Simulation summary

We ran harmonic transition-state theory on r²SCAN+rVV10//rev-vdW-DF2 on the reaction Zr(C2H4)Cp2Cl* → ZrCp2Cl* + C2H4* on Al-terminated D023-ZrAl3(110) (remark: the same calculation in rev-vdW-DF2 missed its lab check on barriers; a lower path, on which other bonds change too, may exist; the barrier may be far too high, as the path may not begin at the reactant's lowest pose) and found that its 200 °C forward rate constant, log10(k/s⁻¹) is 5.1, its 300 °C forward rate constant, log10(k/s⁻¹) is 6.3, its 400 °C forward rate constant, log10(k/s⁻¹) is 7.2 and its log10 of the reverse rate constant in s⁻¹ at 300 °C, per site at unit coverages is 2.2.
We ran harmonic transition-state theory on optB88-vdW//rev-vdW-DF2 on the reaction H2* → 2 H* on Si-terminated PtSi(011) (axes b < a < c) precovered with 12.7 Pt per nm² (1.58 nm² of surface per periodic cell) (remark: the same calculation in rev-vdW-DF2 missed its lab check on clean surfaces' barriers; the surface itself rearranges; the layer rearranges into a lower form than its reference; it may split as it lands; the layer has a lower arrangement that the search missed; counts from the reactant's rearranged layer; the layer is metastable) and found that its 200 °C forward rate constant, log10(k/s⁻¹) is 12.8, its 300 °C forward rate constant, log10(k/s⁻¹) is 12.9 and its 400 °C forward rate constant, log10(k/s⁻¹) is 12.9.
When the reaction cod* → cyclo[CCH2CH2CHCHCH2CH2CH]* + H* on Al/Cu-terminated θ-CuAl2(101) (cod: 1,5-cyclooctadiene) is calculated with harmonic transition-state theory on rev-vdW-DF2 (remark: this method missed its lab check on barriers), the 200 °C forward rate constant, log10(k/s⁻¹) is 2.2, the 300 °C forward rate constant, log10(k/s⁻¹) is 3.9, the 400 °C forward rate constant, log10(k/s⁻¹) is 5.0, the log10 of the reverse rate constant in s⁻¹ at 300 °C, per site at unit coverages is 2.7 and the log10 of the reactive sticking probability at 300 °C is -7.1.
When the reaction CH2OH* → CH2* + OH* on Rh(100) is calculated with harmonic transition-state theory on RPBE//rev-vdW-DF2, the 200 °C forward rate constant, log10(k/s⁻¹) is 5.1, the 300 °C forward rate constant, log10(k/s⁻¹) is 6.4, the 400 °C forward rate constant, log10(k/s⁻¹) is 7.4 and the log10 of the reverse rate constant in s⁻¹ at 300 °C, per site at unit coverages is 1.9.
When splitting of Si3H8* into SiH3SiHSiH3* and H* on Si-terminated RhSi(011) in the MnP structure type, indexed with b < a < c, precovered by 12.6 Si per square nanometre (1.58 nm² of surface per periodic cell) is calculated with harmonic transition-state theory on r²SCAN+rVV10//rev-vdW-DF2 (remark: the same calculation in rev-vdW-DF2 missed its lab check on clean surfaces' barriers; the search may have missed a lower arrangement of the layer), the 200 °C forward rate constant, log10(k/s⁻¹) is 10.5, the 300 °C forward rate constant, log10(k/s⁻¹) is 10.7, the 400 °C forward rate constant, log10(k/s⁻¹) is 10.9, the log10 of the reverse rate constant in s⁻¹ at 300 °C, per site at unit coverages is 2.2 and the log10 of the reactive sticking probability at 300 °C is -1.2.
When RuCl2(CO)3* → RuCl2(CO)2* + CO* on Ru(0001) precovered with 13.8 Al atoms/nm² (1.02 nm² of surface per periodic cell) is calculated with harmonic transition-state theory on optB88-vdW//rev-vdW-DF2 (remark: the same calculation in rev-vdW-DF2 missed its lab check on clean surfaces' barriers; an adsorbed state may be short-lived; it may split as it lands; the surface itself rearranges; only an estimate, as no saddle converged; may be too fast, as any rise to the separated fragments isn't counted), the 200 °C forward rate constant, log10(k/s⁻¹) is 0.1, the 300 °C forward rate constant, log10(k/s⁻¹) is 2.5 and the 400 °C forward rate constant, log10(k/s⁻¹) is 4.1.
We ran harmonic transition-state theory on RPBE//rev-vdW-DF2 on CCHCHC(O)CCHCHC* → CCHCHCO* + CCHCHC* on Pt(111) and found that its 200 °C forward rate constant, log10(k/s⁻¹) is 3.3, its 300 °C forward rate constant, log10(k/s⁻¹) is 5.1, its 400 °C forward rate constant, log10(k/s⁻¹) is 6.3 and its log10 of the reverse rate constant in s⁻¹ at 300 °C, per site at unit coverages is -2.1.
We ran harmonic transition-state theory on rev-vdW-DF2 on the decomposition of chemisorbed or physisorbed RuO3(OH) to surface-bound RuO4 and H on Al/Ru-terminated RuAl(110) (remark: this method missed its lab check on barriers) and found that its 200 °C forward rate constant, log10(k/s⁻¹) is 5.1, its 300 °C forward rate constant, log10(k/s⁻¹) is 6.5, its 400 °C forward rate constant, log10(k/s⁻¹) is 7.4 and its log10 of the reverse rate constant in s⁻¹ at 300 °C, per site at unit coverages is 0.4.
When dissociation of adsorbed MoOI3 into MoI3* and O* on Si-terminated Mo5Si3(110) is calculated with harmonic transition-state theory on RPBE//rev-vdW-DF2, the 200 °C forward rate constant, log10(k/s⁻¹) is 10.7, the 300 °C forward rate constant, log10(k/s⁻¹) is 11.1, the 400 °C forward rate constant, log10(k/s⁻¹) is 11.3 and the log10 of the reverse rate constant in s⁻¹ at 300 °C, per site at unit coverages is 0.0.
We ran harmonic transition-state theory on RPBE//rev-vdW-DF2 on the surface reaction SiCl4(a) → SiCl3(a) + Cl(a) on the Si termination of CoSi2(111) in the presence of 16.1 preadsorbed Si atoms per nm² (1.12 nm² of surface per periodic cell) (remark: may be too fast, as any rise to the separated fragments isn't counted; the reactant is unbound in this method, so this means little) and found that its 200 °C forward rate constant, log10(k/s⁻¹) is -0.5, its 300 °C forward rate constant, log10(k/s⁻¹) is 1.8 and its 400 °C forward rate constant, log10(k/s⁻¹) is 3.3.
We ran harmonic transition-state theory on RPBE//rev-vdW-DF2 on the reaction Rh(Cp)* → Rh(cyclo[CCHCHCHCH])* + H* on Al/Rh-terminated RhAl(110) precovered with 3.0 Cl per nm² (1.01 nm² of surface per periodic cell) and found that its 200 °C forward rate constant, log10(k/s⁻¹) is -3.0, its 300 °C forward rate constant, log10(k/s⁻¹) is -0.3, its 400 °C forward rate constant, log10(k/s⁻¹) is 1.6 and its log10 of the reverse rate constant in s⁻¹ at 300 °C, per site at unit coverages is 6.8.
When hydrogen loss from adsorbed MoO(OH)Cl2 (MoO(OH)Cl2* → MoO2Cl2* + H*) on the Mo/Si-terminated (110) slab of tetragonal MoSi2 is calculated with harmonic transition-state theory on RPBE//rev-vdW-DF2, the 200 °C forward rate constant, log10(k/s⁻¹) is 6.0, the 300 °C forward rate constant, log10(k/s⁻¹) is 7.2, the 400 °C forward rate constant, log10(k/s⁻¹) is 8.1 and the log10 of the reverse rate constant in s⁻¹ at 300 °C, per site at unit coverages is 6.3.
We ran harmonic transition-state theory on RPBE//rev-vdW-DF2 on the transfer of one bromine atom from ScBr3* to the surface, leaving ScBr2*, on Al3Sc(111) (Al/Sc-terminated, 5.2 preadsorbed C2H5/nm²) (1.16 nm² of surface per periodic cell) (remark: the layer rearranges into a higher form than its reference, and a lower one may exist; getting through the layer probably has a higher barrier; may be too fast, as any rise to the separated fragments isn't counted) and found that its 200 °C forward rate constant, log10(k/s⁻¹) is -7.5, its 300 °C forward rate constant, log10(k/s⁻¹) is -4.0, its 400 °C forward rate constant, log10(k/s⁻¹) is -1.7 and its decadic logarithm of the reactive sticking coefficient at 300 °C in the absence of blocking by the layer is -19.3.
We ran harmonic transition-state theory on r²SCAN+rVV10//rev-vdW-DF2 on the formation of SiH3SiH2* and H* from Si2H6* on the Ni/Si-terminated NiSi(111) slab with Cl preadsorbed at an areal density of 6.9 nm⁻² (1.16 nm² of surface per periodic cell) (remark: the same calculation in rev-vdW-DF2 missed its lab check on clean surfaces' barriers; the surface itself rearranges) and found that its 200 °C forward rate constant, log10(k/s⁻¹) is 13.0, its 300 °C forward rate constant, log10(k/s⁻¹) is 12.8 and its 400 °C forward rate constant, log10(k/s⁻¹) is 12.7.
When IrCl3* + B* → IrCl2* + BCl* over Ir(111) at an B precoverage of 21.3 per nm² (1.03 nm² of surface per periodic cell) is calculated with harmonic transition-state theory on rev-vdW-DF2 (remark: this method missed its lab check on clean surfaces' barriers; the surface itself rearranges; it may split as it lands; the saddle has no imaginary mode on a rigid slab; the layer rearranges into a higher form than its reference, and a lower one may exist; the search may have missed a lower arrangement of the layer; the barrier may be too low, as DFT didn't follow the whole path; may be too fast, as any rise to the separated fragments isn't counted), the lg(k_f/s⁻¹) at 200 °C, site-normalised, unit coverages is 9.3, the lg(k_f/s⁻¹) at 300 °C, site-normalised, unit coverages is 10.0 and the lg(k_f/s⁻¹) at 400 °C, site-normalised, unit coverages is 10.4.
We ran harmonic transition-state theory on RPBE//rev-vdW-DF2 on hydrogen loss from adsorbed CH2CHCH (CH2CHCH* → CHCHCH* + H*) on the Si/Ti-terminated C54-TiSi2(131) slab with bulk axes a < b < c and found that its 200 °C forward rate constant, log10(k/s⁻¹) is 4.7, its 300 °C forward rate constant, log10(k/s⁻¹) is 6.1, its 400 °C forward rate constant, log10(k/s⁻¹) is 7.0 and its log10 of the reverse rate constant in s⁻¹ at 300 °C, per site at unit coverages is 8.1.
We ran harmonic transition-state theory on r²SCAN+rVV10//rev-vdW-DF2 on the reaction Ni(Me-amd)2* + O* → Ni(Me-amd)* + CH3NC(CH3)(O)NCH3* on Ni(111) (Me-amd: N,N'-dimethylacetamidinate) (remark: the same calculation in rev-vdW-DF2 missed its lab check on barriers; its magnetic state may differ from rev-vdW-DF2's; only an estimate, as no saddle converged) and found that its lg(k_f/s⁻¹) at 200 °C, site-normalised, unit coverages is -11.2, its lg(k_f/s⁻¹) at 300 °C, site-normalised, unit coverages is -6.8, its lg(k_f/s⁻¹) at 400 °C, site-normalised, unit coverages is -3.8 and its log10 of the reverse rate constant in s⁻¹ at 300 °C, per site at unit coverages is 3.8.
When dissociation of adsorbed AlHCl2 into AlHCl* and Cl* on Al-terminated NiAl(100) is calculated with harmonic transition-state theory on rev-vdW-DF2 (remark: this method missed its lab check on barriers), the 200 °C forward rate constant, log10(k/s⁻¹) is 10.2, the 300 °C forward rate constant, log10(k/s⁻¹) is 10.7, the 400 °C forward rate constant, log10(k/s⁻¹) is 11.1, the log10 of the reverse rate constant in s⁻¹ at 300 °C, per site at unit coverages is 8.0 and the log10 of the reactive sticking probability at 300 °C is 0.0.
When the transfer of one hydrogen atom from SiH3CH3* to the surface, leaving SiH2CH3*, on CoSi(100) (Co/Si-terminated, 3.4 preadsorbed CH2CHCH2/nm²) (1.17 nm² of surface per periodic cell) is calculated with harmonic transition-state theory on r²SCAN+rVV10//rev-vdW-DF2 (remark: the same calculation in rev-vdW-DF2 missed its lab check on clean surfaces' barriers; the layer rearranges into a higher form than its reference, and a lower one may exist; the barrier may be too high, as the path starts above the reactants' lowest state; the slab's lower magnetic state isn't used), the 200 °C forward rate constant, log10(k/s⁻¹) is 10.0, the 300 °C forward rate constant, log10(k/s⁻¹) is 10.5, the 400 °C forward rate constant, log10(k/s⁻¹) is 10.9 and the log10 of the reverse rate constant in s⁻¹ at 300 °C, per site at unit coverages is 9.6.
When the reaction Al(dmap)(CH3)2* → Al(dmap)(CH3)* + CH3* on Al-terminated Ni2Al3(10-11) (dmap: 1-dimethylamino-2-propoxide) is calculated with harmonic transition-state theory on optB88-vdW//rev-vdW-DF2 (remark: the same calculation in rev-vdW-DF2 missed its lab check on barriers; the saddle has no imaginary mode on a rigid slab), the 200 °C forward rate constant, log10(k/s⁻¹) is 7.9, the 300 °C forward rate constant, log10(k/s⁻¹) is 8.6, the 400 °C forward rate constant, log10(k/s⁻¹) is 9.0, the log10 of the reverse rate constant in s⁻¹ at 300 °C, per site at unit coverages is 1.5 and the log10 of the reactive sticking probability at 300 °C is 0.0.
We ran harmonic transition-state theory on optB88-vdW//rev-vdW-DF2 on the decomposition of chemisorbed or physisorbed CHOH to surface-bound COH and H on Hf/N-terminated HfN(100) (remark: the same calculation in rev-vdW-DF2 missed its lab check on barriers) and found that its 200 °C forward rate constant, log10(k/s⁻¹) is 0.0, its 300 °C forward rate constant, log10(k/s⁻¹) is 2.2, its 400 °C forward rate constant, log10(k/s⁻¹) is 3.7 and its log10 of the reverse rate constant in s⁻¹ at 300 °C, per site at unit coverages is 5.0.
We ran harmonic transition-state theory on rev-vdW-DF2 on Mo(CH2CHCH2)4* → Mo(CH2CHCH2)3(CH2CHCH)* + H* on Mo(110) precovered with 11.4 H/nm² (1.75 nm² of surface per periodic cell) (remark: this method missed its lab check on clean surfaces' barriers; may be too fast, as any rise to the separated fragments isn't counted) and found that its 200 °C forward rate constant, log10(k/s⁻¹) is 8.6, its 300 °C forward rate constant, log10(k/s⁻¹) is 9.2 and its 400 °C forward rate constant, log10(k/s⁻¹) is 9.7.
We ran harmonic transition-state theory on RPBE//rev-vdW-DF2 on the surface reaction SiH3N(CH3)2_ad → SiH2N(CH3)2_ad + H_ad on Si-terminated Mo3Si(110) in the presence of 8.9 coadsorbed Cl per nm² (1.35 nm² of surface per periodic cell) (remark: the layer rearranges into a higher form than its reference, and a lower one may exist; may be too fast, as any rise to the separated fragments isn't counted; the reactant is unbound in this method, so this means little) and found that its 200 °C forward rate constant, log10(k/s⁻¹) is -19.1, its 300 °C forward rate constant, log10(k/s⁻¹) is -13.8 and its 400 °C forward rate constant, log10(k/s⁻¹) is -10.1.
When SiH2Br2* dissociation into SiH2Br* + Br* on ScSi(010) (Sc/Si termination, c < a < b setting) is calculated with harmonic transition-state theory on rev-vdW-DF2 (remark: this method missed its lab check on barriers; an adsorbate has partly split; it probably has a faster way to split; no saddle was found on the path), the 200 °C forward rate constant, log10(k/s⁻¹) is 13.0, the 300 °C forward rate constant, log10(k/s⁻¹) is 13.1 and the 400 °C forward rate constant, log10(k/s⁻¹) is 13.1.
We ran harmonic transition-state theory on optB88-vdW//rev-vdW-DF2 on the Ta(CH3)3Cl2* + Al* → Ta(CH3)3Cl* + AlCl* step on Al-terminated Al3Ta(110) bearing an Al precoverage of 17.2 atoms per nm² (1.4 nm² of surface per periodic cell) (remark: the same calculation in rev-vdW-DF2 missed its lab check on clean surfaces' barriers; a lower path, on which other bonds change too, may exist; may be too fast, as any rise to the separated fragments isn't counted) and found that its lg(k_f/s⁻¹) at 200 °C, site-normalised, unit coverages is 5.0, its lg(k_f/s⁻¹) at 300 °C, site-normalised, unit coverages is 6.1 and its lg(k_f/s⁻¹) at 400 °C, site-normalised, unit coverages is 6.9.
When the elementary step *WF6 + *SiH3 → *WF5 + *SiH3F on the W(110) surface is calculated with harmonic transition-state theory on rev-vdW-DF2 (remark: this method missed its lab check on barriers; an adsorbed state has a lower form, perhaps behind a barrier; DFT didn't follow the whole path), the lg(k_f/s⁻¹) at 200 °C, site-normalised, unit coverages is 12.6, the lg(k_f/s⁻¹) at 300 °C, site-normalised, unit coverages is 12.6 and the lg(k_f/s⁻¹) at 400 °C, site-normalised, unit coverages is 12.6.